{"compound": "hydroxylated hexagonal La2O3(0001), with 10.0 OH per nm²", "system": "reaction OH* + aniline → NHPh* + H2O, 1.20 nm² cell", "method": "optB88-vdW//r2SCAN+rVV10", "remark": "r2SCAN+rVV10 missed its lab check on barriers; the slab has a lower form; the surface has many forms, and lower ones may exist", "ETS relative to the separated reactants [eV]": -0.71}
{"compound": "clean Co(0001)", "system": "reaction Hf(NMe2)4 → Hf(NMe2)3* + NMe2* (Hf(NMe2)4 = tetrakis(dimethylamido)hafnium) at a full inhibitor layer of acetylacetone (enol) (bound by Hacac → C5H7O2* + ½ H2; 2.7 per nm²), less one molecule per cell,, 1.47 nm² cell", "method": "r2SCAN+rVV10", "remark": "not checked against measurements; an unconfirmed saddle; the inhibitors move aside, over an unknown barrier", "ETS relative to the separated reactants [eV]": -0.46, "activation barrier from the adsorbed state [eV]": 0.27}
{"compound": "clean Ru(0001)", "system": "reaction AlMe2(OiPr) → AlMe(OiPr)* + Me* (AlMe2(OiPr) = isopropoxodimethylaluminium) at a full inhibitor layer of aniline (bound by aniline → C6H6N* + ½ H2; 1.9 per nm²), less one molecule per cell,, 1.57 nm² cell", "method": "r2SCAN+rVV10", "remark": "not checked against measurements; from a constrained structure, not a true saddle", "ETS relative to the separated reactants [eV]": -2.59}
{"compound": "amorphous SiO2 film surface with an areal OH density of 4.1/nm²", "system": "reaction [C2H3O2]* + WF6 → F* + [C2H3O2]WF5 at a full inhibitor layer of acetic acid (bound by AcOH + OH* → C2H3O2* + H2O; 3.4 per nm²), less one molecule per cell,, 1.45 nm² cell", "method": "optB88-vdW//r2SCAN+rVV10", "remark": "not checked against measurements; an unconfirmed saddle; one patch of a glass that a learned potential made; the slab has a lower form", "ETS relative to the separated reactants [eV]": 0.29, "activation barrier from the adsorbed state [eV]": 0.82}
{"compound": "β-Si3N4(0001) surface with OH and NH densities of 6.0 and 6.0 nm⁻², respectively", "system": "reaction O-[C4H12NSi]* + Hf(NMe2)4 → O-Hf(NMe2)3* + [C4H12NSi]NMe2 (Hf(NMe2)4 = tetrakis(dimethylamido)hafnium) at a full inhibitor layer of bis(dimethylamino)dimethylsilane (bound by SiMe2(NMe2)2 + H* → SiC4H12N* + C2H7N; 2.0 per nm²), less one molecule per cell,, 1.50 nm² cell", "method": "ωB97M-V//r2SCAN+rVV10", "remark": "not checked against measurements; a structure isn't fully relaxed; from a constrained structure, not a true saddle; the slab has a lower form; the true top may be higher", "ETS relative to the separated reactants [eV]": 0.66, "activation barrier from the adsorbed state [eV]": 1.86}
{"compound": "amorphous HfO2 film surface with an areal OH density of 6.7/nm²", "system": "reaction MoO2Cl2 → MoO2Cl* + Cl* at a full inhibitor layer of butanethiol (bound by BuSH + OH* → C4H9S* + H2O; 3.3 per nm²), 1.19 nm² cell", "method": "r2SCAN+rVV10", "remark": "not checked against measurements; from a constrained structure, not a true saddle; one patch of a glass that a learned potential made", "ETS relative to the separated reactants [eV]": -0.73, "activation barrier from the adsorbed state [eV]": 0.51, "increase in TS energy caused by the inhibitor, relative to the uninhibited surface, each at its best site [eV]": 1.00}
{"compound": "clean W(110)", "system": "reaction Si(nPr)(OMe)3 → C6H15O3Si* + H* (by C-H scission; Si(nPr)(OMe)3 = trimethoxy(propyl)silane), 1.13 nm² cell", "method": "RPBE//r2SCAN+rVV10", "remark": "r2SCAN+rVV10 missed its lab check on barriers", "ETS relative to the separated reactants [eV]": 0.68}
{"compound": "amorphous Al2O3 film surface with an areal OH density of 7.2/nm²", "system": "reaction O-H* + MoO2Cl2 → O-MoO2Cl* + HCl at a full inhibitor layer of (diethylamino)trimethylsilane (bound by SiMe3(NEt2) + H* → SiC3H9* + C4H11N; 2.7 per nm²), less one molecule per cell,, 1.11 nm² cell", "method": "r2SCAN+rVV10", "remark": "not checked against measurements; one patch of a glass that a learned potential made; the slab has a lower form", "ETS relative to the separated reactants [eV]": -0.07, "activation barrier from the adsorbed state [eV]": 1.18, "energy of the adsorbed products relative to the separated reactants [eV]": -0.63, "reaction energy from the separated reactants to the separated products [eV]": -0.24}
{"compound": "clean TiN(100)", "system": "reaction RuO4 → RuO3* + O* at a full inhibitor layer of pivalic acid (bound by tBuCOOH → C5H9O2* + ½ H2; 3.9 per nm²), 1.78 nm² cell", "method": "rev-vdW-DF2//r2SCAN+rVV10", "remark": "not checked against measurements; from a constrained structure, not a true saddle; the reference layer relaxed to a lower form; the top may be a constrained point on the way into the layer", "ETS relative to the separated reactants [eV]": 0.70, "increase in TS energy caused by the inhibitor, relative to the uninhibited surface, each at its best site [eV]": 6.31}
{"compound": "clean Cu(111)", "system": "reaction HfCl4 → HfCl3* + Cl* at a full inhibitor layer of pyrrole (bound by pyrrole → C4H4N* + ½ H2; 4.0 per nm²), less one molecule per cell,, 1.48 nm² cell", "method": "rev-vdW-DF2//r2SCAN+rVV10", "remark": "not checked against measurements; an unconfirmed saddle; the inhibitors move aside, over an unknown barrier", "ETS relative to the separated reactants [eV]": -0.58, "activation barrier from the adsorbed state [eV]": 1.09, "increase in TS energy caused by the inhibitor, relative to the uninhibited surface, each at its best site [eV]": 0.06}
{"compound": "amorphous Si2N2O slab bearing NH2 (1.7 nm⁻²), OH (3.4 nm⁻²) and NH (3.4 nm⁻²)", "system": "reaction Ru(tmm)(CO)3 → Ru(tmm)(CO)2* + CO (Ru(tmm)(CO)3 = tricarbonyl(trimethylenemethane)ruthenium) at a full inhibitor layer of (dimethylamino)trimethylsilane (bound by SiMe3(NMe2) + H* → SiC3H9* + C2H7N; 2.5 per nm²), less one molecule per cell,, 1.18 nm² cell", "method": "HSE06-D3(BJ)//r2SCAN+rVV10", "remark": "not checked against measurements; its edge-sharing tetrahedra may be unusually reactive; one patch of a glass that a learned potential made; the slab has a lower form", "ETS relative to the separated reactants [eV]": 1.25, "activation barrier from the adsorbed state [eV]": 1.88, "increase in TS energy caused by the inhibitor, relative to the uninhibited surface, each at its best site [eV]": 0.29, "energy of the adsorbed products relative to the separated reactants [eV]": 0.66, "reaction energy from the separated reactants to the separated products [eV]": 0.95}
{"compound": "hydrogenated amorphous silicon carbon nitride (SiCN:H) with 39 at.% H (model composition Si36N22C28H54)", "system": "reaction Si-C + NH3 → Si-NH2 + H-C of one molecule with one Si-C bond, lowest found in a search over such bonds", "method": "PBE0-D3(BJ) on r2SCAN+rVV10 geometries", "remark": "barely checked against measurements; the glass is a bond-switching model; probably about 0.2 eV too low, to judge by coupled cluster on molecules", "transition state energy ETS (referenced to the free gas and pristine glass) [eV]": 0.47}
{"compound": "disordered RuO2 layer on Ru(0001), with 3.8 OH per nm² (a model of ruthenium's native oxide)", "system": "reaction Hf(NMe2)4 → C8H23HfN4* + H* (by C-H scission; Hf(NMe2)4 = tetrakis(dimethylamido)hafnium) at a full inhibitor layer of (dimethylamino)trimethylsilane (bound by SiMe3(NMe2) + H* → SiC3H9* + C2H7N; 2.5 per nm²), 1.57 nm² cell", "method": "rev-vdW-DF2//r2SCAN+rVV10", "remark": "not checked against measurements; its electronic state is in doubt; one patch of a glass that a learned potential made", "ETS relative to the separated reactants [eV]": 0.94, "activation barrier from the adsorbed state [eV]": 1.54, "increase in TS energy caused by the inhibitor, relative to the uninhibited surface, each at its best site [eV]": 2.49, "energy of the adsorbed products relative to the separated reactants [eV]": 0.41}